Simulation summary

| Crystal | Space group | Case | Functional | Result |
|---|---|---|---|---|
| tetragonal Mn5SiB2 | #140 | (001) facet | r²SCAN | E_vac − EF 4.60 eV |
| monoclinic Bi2Cr4O15 | #5 | - | HSE06 | calculated bandgap energy 2.97 eV |
| tetragonal Zr2WCd2 | #139 | - | r²SCAN | volume per atom 20.6 Å3/atom |
| tetragonal MnZn6In16PbSn8Sb32 | #111 | - | r2SCAN+rVV10 | mass density 5.68 g/cm3; signed distance to the hull of all other phases (positive above) 32 meV atom⁻¹; E_coh 2.86 eV atom⁻¹; DOS(EF) 0.08 per eV per atom |
| tetragonal Ho8Mg5Ni6 | #127 | - | r²SCAN | formation energy from the elements -0.27 eV atom⁻¹ |
| Be4Si3BC3N | P3m1 | (0001) surface | r²SCAN | γ_surf 1.41 J/m2 |
| orthorhombic Sc2TeS2 | #43 | (100) facet | r²SCAN | γ_surf 0.35 J/m2 |
| LiBe2GaS4 | I-4 | - | HSE06 | calculated bandgap energy 4.09 eV |
| hexagonal BaPdS | #194 | - | r²SCAN | formation energy from the elements -1.43 eV atom⁻¹ |
| tetragonal Cu6Al19S32 | #111 | (110) facet | r²SCAN | γ_surf 0.66 J/m2 |
| Mn(SCN)2 | C2/m | (110) surface | r2SCAN+rVV10 | γ_surf 0.24 J/m2 |
| monoclinic TaGaAs | #12 | - | r²SCAN | volume per atom 16.3 Å3/atom |
| CoNiBeSi | P4/nmm | - | r²SCAN | maximum local magnetic moment 0.71 Bohr magnetons; magnetization 0.22 T; magnitude of the spin polarisation P at the Fermi energy 27 %; ferromagnetic stabilization energy relative to the lowest competing magnetic order 28 meV per magnetic atom |
| tetragonal KIr4Al3Ge | #129 | (001) facet | r2SCAN+rVV10 | E_vac − EF 2.17 eV |
| trigonal CaTiTeO6 | #149 | - | r2SCAN+rVV10 | volume per atom 12.7 Å3/atom |
| Zn24S23 | Pm | - | G0W0@r2SCAN (with r2SCAN's spin-orbit coupling added) | calculated spin-orbit-corrected G0W0 minimum direct gap 3.42 eV; calculated energy difference between the lowest direct and fundamental quasiparticle gaps (G₀W₀ including spin–orbit coupling) 0.03 eV |
| monoclinic Zr7Ni2As8 | #6 | - | r²SCAN | shear elastic modulus 60 GPa; modulus of elasticity in tension 151 GPa |
| trigonal K2GeF6 (potassium fluorogermanate) | #164 | - | evGW0 | calculated bandgap energy 12.21 eV |
| cubic YPt4Zn | #216 | - | PBEsol | shear elastic modulus 60 GPa; modulus of elasticity in tension 163 GPa |
| Ti7Pt8ZnSi8 | F-43m | - | r²SCAN | volume per atom 16.9 Å3/atom |
| rhombohedral ordered Mg0.5Cd0.5O | #166 | - | r²SCAN | mass density 6.27 g/cm3; E_coh 4.17 eV atom⁻¹ |
| tetragonal LiIn2Ga2As3Se2 | #119 | - | r2SCAN+rVV10 | magnetic moment 0.00 μB per atom |
| WSi2O6 | C2/c | start: HSE06 | spin-polarised G0W0@HSE06 | height of the lowest empty d state above the conduction band bottom from one-shot GW on top of HSE06 0.00 eV |
| orthorhombic AgMg2InS4 | #31 | - | r²SCAN | formation energy from the elements -1.12 eV atom⁻¹ |